HfO2 (space group Pca21), Sc on Hf's site next to Si on Hf's site by hybrid DFT (HSE06) (remark: the host may rearrange around Sc_Hf–Si_Hf(+2); shallow levels aren't counted) → most positive stable charge state 2 e
monoclinic ZrO2 (space group P21/c), C on O's site next to La on Zr's site by hybrid DFT (HSE06) (remark: the host may rearrange around C_O–La_Zr(+5); C_O–La_Zr(+5) may not be converged; shallow levels aren't counted) → most positive stable charge state 5 e
gallium nitride (GaN), complex formed by B substituting for Ga and Fe substituting for Ga by hybrid DFT (HSE06) (remark: shallow levels aren't counted) → most positive stable charge state 1 e, lowest charge at which the defect is stable -1 e
α-Al2O3 (space group R-3c), Ca on Al's site next to Mg on Al's site by hybrid DFT (HSE06) (remark: the host may rearrange around Ca_Al–Mg_Al(+2); shallow levels aren't counted) → most positive stable charge state 2 e
aluminum nitride (AlN), complex formed by B substituting for Al and Ca substituting for Al by hybrid DFT (HSE06) (remark: shallow levels aren't counted) → most positive stable charge state 1 e, lowest charge at which the defect is stable -1 e
3C-SiC (space group F4̄3m), Al substituting for Si by hybrid DFT (HSE06) (remark: Al_Si(0) may not be converged; shallow levels aren't counted) → most positive stable charge state 0 e